Computed values

crystal & symmetry & method & result \\
\hline
L11 PdPt & - & r2SCAN & average volume of palladium atoms by Bader partitioning 14.1 Å^3; average volume of platinum atoms by Bader partitioning 16.0 Å^3 \\
PbIr2O6 & P-31m & r2SCAN & average volume of lead atoms by Bader partitioning 20.6 Å^3; average volume of iridium atoms by Bader partitioning 11.8 Å^3; average volume of oxygen atoms by Bader partitioning 12.9 Å^3 \\
Sr3NiIn3Ge2 & P-62m & r2SCAN & average volume of strontium atoms by Bader partitioning 19.3 Å^3; average volume of nickel atoms by Bader partitioning 21.3 Å^3; average volume of indium atoms by Bader partitioning 27.2 Å^3; average volume of germanium atoms by Bader partitioning 32.1 Å^3 \\
Sr2MgZrS5 & Cmc2_1 & r2SCAN & average volume of strontium atoms by Bader partitioning 18.9 Å^3; average volume of magnesium atoms by Bader partitioning 6.0 Å^3; average volume of zirconium atoms by Bader partitioning 12.8 Å^3; average volume of sulfur atoms by Bader partitioning 31.4 Å^3 \\
KTl2AsCl6 & R-3 & r²SCAN+rVV10 & average volume of potassium atoms by Bader partitioning 20.7 Å^3; average volume of thallium atoms by Bader partitioning 34.2 Å^3; average volume of arsenic atoms by Bader partitioning 13.7 Å^3; average volume of chlorine atoms by Bader partitioning 31.8 Å^3 \\
Ca5Rh & C2/m & r2SCAN & average volume of calcium atoms by Bader partitioning 27.0 Å^3; average volume of rhodium atoms by Bader partitioning 63.6 Å^3 \\
C7H9BrClNO4 & P-1 & r²SCAN+rVV10 & average volume of carbon atoms by Bader partitioning 10.4 Å^3; average volume of hydrogen atoms by Bader partitioning 5.1 Å^3; average volume of oxygen atoms by Bader partitioning 15.7 Å^3; average volume of nitrogen atoms by Bader partitioning 12.5 Å^3; average volume of bromine atoms by Bader partitioning 37.0 Å^3; average volume of chlorine atoms by Bader partitioning 5.2 Å^3 \\
NaPtF5 & C2/c & r2SCAN & average volume of sodium atoms by Bader partitioning 8.3 Å^3; average volume of platinum atoms by Bader partitioning 12.6 Å^3; average volume of fluorine atoms by Bader partitioning 15.9 Å^3 \\
YbHgF4 & P4/mmm & r2SCAN & average volume of ytterbium atoms by Bader partitioning 12.5 Å^3; average volume of mercury atoms by Bader partitioning 22.5 Å^3; average volume of fluorine atoms by Bader partitioning 13.2 Å^3 \\
RbKMnS3 & P-1 & r²SCAN+rVV10 & average volume of rubidium atoms by Bader partitioning 28.2 Å^3; average volume of potassium atoms by Bader partitioning 21.3 Å^3; average volume of manganese atoms by Bader partitioning 11.2 Å^3; average volume of sulfur atoms by Bader partitioning 34.8 Å^3 \\
Sc3Ni2Ag3 & P-62m & r2SCAN & average volume of scandium atoms by Bader partitioning 11.1 Å^3; average volume of nickel atoms by Bader partitioning 18.8 Å^3; average volume of silver atoms by Bader partitioning 22.6 Å^3 \\
InGa3N4 & P3m1 & r2SCAN & average volume of indium atoms by Bader partitioning 14.1 Å^3; average volume of gallium atoms by Bader partitioning 9.6 Å^3; average volume of nitrogen atoms by Bader partitioning 14.0 Å^3 \\
Yb-124 (Ba2YbCu4O8) & - & r2SCAN & average volume of barium atoms by Bader partitioning 22.1 Å^3; average volume of ytterbium atoms by Bader partitioning 11.8 Å^3; average volume of copper atoms by Bader partitioning 11.1 Å^3; average volume of oxygen atoms by Bader partitioning 12.4 Å^3 \\
Ca2AgSbO6 & P2_1/m & r2SCAN & average volume of silver atoms by Bader partitioning 14.7 Å^3; average volume of calcium atoms by Bader partitioning 11.8 Å^3; average volume of antimony atoms by Bader partitioning 9.1 Å^3; average volume of oxygen atoms by Bader partitioning 13.4 Å^3 \\
V4Mn2Zn3C3 & C2/c & r2SCAN & average volume of vanadium atoms by Bader partitioning 9.7 Å^3; average volume of manganese atoms by Bader partitioning 10.9 Å^3; average volume of zinc atoms by Bader partitioning 16.5 Å^3; average volume of carbon atoms by Bader partitioning 10.2 Å^3 \\
C10H8N2OS2 & P-1 & r²SCAN+rVV10 & average volume of carbon atoms by Bader partitioning 10.0 Å^3; average volume of hydrogen atoms by Bader partitioning 6.0 Å^3; average volume of oxygen atoms by Bader partitioning 16.9 Å^3; average volume of nitrogen atoms by Bader partitioning 14.3 Å^3; average volume of sulfur atoms by Bader partitioning 22.5 Å^3 \\
C22H14BrN3 & Cc & r²SCAN+rVV10 & average volume of carbon atoms by Bader partitioning 10.2 Å^3; average volume of hydrogen atoms by Bader partitioning 6.1 Å^3; average volume of nitrogen atoms by Bader partitioning 20.0 Å^3; average volume of bromine atoms by Bader partitioning 36.0 Å^3 \\
Na2UPuN4 & P2/m & r2SCAN & average volume of sodium atoms by Bader partitioning 9.0 Å^3; average volume of uranium atoms by Bader partitioning 15.9 Å^3; average volume of plutonium atoms by Bader partitioning 17.6 Å^3; average volume of nitrogen atoms by Bader partitioning 16.9 Å^3 \\
Pd4Pt4Zn & I4/mmm & r2SCAN & average volume of palladium atoms by Bader partitioning 14.5 Å^3; average volume of platinum atoms by Bader partitioning 16.5 Å^3; average volume of zinc atoms by Bader partitioning 10.0 Å^3 \\
K3Po2 & C2/c & r²SCAN+rVV10 & average volume of potassium atoms by Bader partitioning 24.0 Å^3; average volume of polonium atoms by Bader partitioning 62.6 Å^3 \\
Pt2Te3 & R-3m & r²SCAN+rVV10 & average volume of platinum atoms by Bader partitioning 20.4 Å^3; average volume of tellurium atoms by Bader partitioning 26.4 Å^3 \\
PaNbMoO6 & P-31c & r²SCAN+U & average volume of protactinium atoms by Bader partitioning 16.1 Å^3; average volume of niobium atoms by Bader partitioning 10.1 Å^3; average volume of molybdenum atoms by Bader partitioning 13.3 Å^3; average volume of oxygen atoms by Bader partitioning 12.8 Å^3 \\
β-copper pyrovanadate & - & r²SCAN+U & average volume of copper atoms by Bader partitioning 10.8 Å^3; average volume of vanadium atoms by Bader partitioning 7.5 Å^3; average volume of oxygen atoms by Bader partitioning 15.7 Å^3 \\
W2RuB2 & Pnnm & r2SCAN & average volume of tungsten atoms by Bader partitioning 12.7 Å^3; average volume of ruthenium atoms by Bader partitioning 14.6 Å^3; average volume of boron atoms by Bader partitioning 7.7 Å^3 \\
Zn(H2SO4)2(HSO4)2 & P2_1/c & r²SCAN+rVV10 & average volume of zinc atoms by Bader partitioning 8.5 Å^3; average volume of hydrogen atoms by Bader partitioning 1.3 Å^3; average volume of sulfur atoms by Bader partitioning 3.5 Å^3; average volume of oxygen atoms by Bader partitioning 15.8 Å^3 \\
Rb2PbSnBr6 & P21/c & r²SCAN+rVV10 & average volume of rubidium atoms by Bader partitioning 29.2 Å^3; average volume of lead atoms by Bader partitioning 25.0 Å^3; average volume of tin atoms by Bader partitioning 22.9 Å^3; average volume of bromine atoms by Bader partitioning 42.2 Å^3 \\
tetragonal hafnium tetrafluoride & - & r2SCAN & average volume of hafnium atoms by Bader partitioning 9.1 Å^3; average volume of fluorine atoms by Bader partitioning 12.4 Å^3 \\
NaCuMgF6 & P312 & r2SCAN & average volume of sodium atoms by Bader partitioning 8.4 Å^3; average volume of copper atoms by Bader partitioning 7.0 Å^3; average volume of magnesium atoms by Bader partitioning 4.5 Å^3; average volume of fluorine atoms by Bader partitioning 15.0 Å^3 \\
LaCuAlSi2 & I-4m2 & r2SCAN & average volume of lanthanum atoms by Bader partitioning 21.4 Å^3; average volume of copper atoms by Bader partitioning 15.1 Å^3; average volume of aluminum atoms by Bader partitioning 7.8 Å^3; average volume of silicon atoms by Bader partitioning 23.2 Å^3 \\
RbSr3Br7 & C2/m & r²SCAN+rVV10 & average volume of rubidium atoms by Bader partitioning 31.6 Å^3; average volume of strontium atoms by Bader partitioning 19.5 Å^3; average volume of bromine atoms by Bader partitioning 41.8 Å^3 \\
Rb2NpPu2S6 & C2/m & r²SCAN+rVV10 & average volume of rubidium atoms by Bader partitioning 28.9 Å^3; average volume of neptunium atoms by Bader partitioning 19.4 Å^3; average volume of plutonium atoms by Bader partitioning 20.6 Å^3; average volume of sulfur atoms by Bader partitioning 33.3 Å^3 \\
Sc2Mg2Ag3 & R-3m & r2SCAN & average volume of scandium atoms by Bader partitioning 12.9 Å^3; average volume of magnesium atoms by Bader partitioning 8.8 Å^3; average volume of silver atoms by Bader partitioning 33.4 Å^3 \\